BEEF-vdW run on Pb2SiGe2 (No. 8) finished: enthalpy of formation = 0.29 eV per atom
DFT (PBEsol) run on PbMg4SeTe4 (No. 139) finished: enthalpy of formation = -0.77 eV per atom
r2SCAN meta-GGA run on CsLi2P (No. 59) finished: enthalpy of formation = -0.66 eV per atom
DFT-LDA run on Ca5MgGe2O2 (No. 44) finished: enthalpy of formation = -1.62 eV per atom
GAM run on CsRb3O4 (No. 5) (remark: doubtful: it includes the strain energy of another functional's geometry) finished: enthalpy of formation = -0.80 eV per atom
optB86b-vdW run on HfTi3O8 (No. 10) (remark: doubtful: it includes the strain energy of another functional's geometry) finished: enthalpy of formation = -3.38 eV per atom
DFT (PBEsol) run on MgSnBi2 (No. 122) finished: enthalpy of formation = 0.03 eV per atom
HSE06 hybrid DFT run on CaCu2GaGe (I4mm) finished: enthalpy of formation = -0.35 eV per atom
DFT-LDA run on CaTi2Ir3 (No. 123) (remark: doubtful: it includes the strain energy of another functional's geometry) finished: enthalpy of formation = -0.75 eV per atom
DFT (PBEsol) run on InPO4 (No. 141) finished: enthalpy of formation = -2.04 eV per atom
r2SCAN meta-GGA run on Cd5PbS4Se2 (No. 156) finished: enthalpy of formation = -0.73 eV per atom
DFT (PBEsol) run on Al3P2As (No. 156) finished: enthalpy of formation = -0.52 eV per atom
PET-OMAD-S (machine-learned potential) run on Ag2CaPbBr6 (No. 146) finished: enthalpy of formation = -1.09 eV per atom
SCAN+rVV10 run on GeTe2 (I4/mmm) finished: enthalpy of formation = 0.04 eV per atom
MACE-MPA-0 (machine-learned potential) run on Ca2SrHf2O7 (No. 139) finished: enthalpy of formation = -3.40 eV per atom
r2SCAN meta-GGA run on TiMo2S5Se (P3m1) (remark: doubtful: it includes the strain energy of another functional's geometry) finished: enthalpy of formation = -1.06 eV per atom